Calculated properties

Crystal & Case & Functional & Shortest Mo-H distance (center to ligand) [Å] & Longest Mo-H distance (center to ligand) [Å] & Smallest H-Mo-H angle [degrees] & Largest H-Mo-H angle [degrees] \\
\hline
gaseous MoH5⁻ & triplet, anion of: molybdenum pentahydride & ωB97X-D3(BJ) & 1.700 & 1.883 & 69 & 158 \\